[r2SCAN on r2SCAN+rVV10 geometries] uncovered (111) face of rhodium, surface Rh atom (bonded to 9 Rh, and to W of the adsorbate; 0.1 Å below the adsorbate-free surface's top heavy atom) beside intact adsorbed WCl5, coverage 1.01 per nm² (remark: includes a rearrangement of the slab; may be in another magnetic state; at best metastable, as a reacted form is lower): Bader charge of Rh (ground state) = -0.11 e, Bader charge of Rh (with the core hole, counting its charge) = -0.21 e
[r2SCAN meta-GGA] Ta5N6 (P63/mcm), interstitial Rh: Bader charge of Rh = 0.06 e, magnetic moment of Rh = 0 μB, relaxation volume = 11.4 Å³, shortest Rh-N distance = 1.94 Å
[r2SCAN meta-GGA] cubic C1 Ta1 (Fm-3m, #225), Rh_i diffusion: Bader charge of Rh (in the lowest state) = -0.27 e, magnetic moment of Rh (in the lowest state) = 0 μB, relaxation volume (in the lowest state) = 24.2 Å³, shortest Rh-C distance (in the lowest state) = 2.07 Å, shortest Rh-Ta distance (in the lowest state) = 2.35 Å